alpha-quartz silica, F$_{\mathrm{O}}$–Mg$_{\mathrm{Si}}$, C1 geometry, q = -1 by RPBE at r2SCAN's lattice -> d(F–Si) at the defect 1.627 Å
ZnInGaO4 (R3m), Al on Ga's site, ordered model, neutral, 1e20 defects/cm³, averaged over directions by HSE06 (partly with r2SCAN force constants) + T-matrix and Boltzmann transport (remark: the same calculation in r2SCAN missed its lab check; the real, disordered material conducts heat much less well; probably a little high, from the phonon mesh) -> lattice thermal conductivity reduction at 300 K 2.9 %, Δ(1/κ) at 300 K 1.2 m K/kW
Ru(CH2C(CH)CH2)(CO)3 adsorbed on Ru(0001) precovered with 12.6 O per nm², 1.59 nm² of surface per periodic cell by r2SCAN+rVV10//rev-vdW-DF2 (remark: the same calculation in rev-vdW-DF2 missed its lab check on clean surfaces; a ligand is bound by another atom than usual) -> ΔE$_{ads}$ relative to the clean surface (positive = weaker adsorption) 4.35 eV
3C-SiC (F-43m) with Sn on 6.25% of the C sites (3.0×10²¹ cm⁻³), periodic array of neutral dopants, at the undoped r2SCAN lattice, no spin-orbit coupling by r²SCAN (remark: not checked against measurements; the doped cell is a semimetal; the conduction band edge is ill-defined) -> energy shift on doping of the lowest component of the split conduction band minimum -0.677 eV, fraction of conduction-band-edge spectral weight in the lowest of the split levels 29 %, E(2nd-lowest split CBM level, doped) − E$_{CBM}$(undoped) 0.193 eV, spectral weight carried by the second-lowest level arising from the conduction-band-edge splitting 64 %
hydrogen-terminated silicon (110) with one Si-H bond per top-layer atom, etch step (*Si)(*SiH)2SiF + H2O(g) → (*SiH)2SiF(OH) + *SiH (H2O breaking the Si-Si back bond), computational cell spanning 1.25 nm² in the surface plane by r2SCAN+rVV10 -> interatomic distance between the newly bonded Si and O atoms in the product 1.64 Å, interatomic distance between the newly bonded Si and H atoms in the product 1.49 Å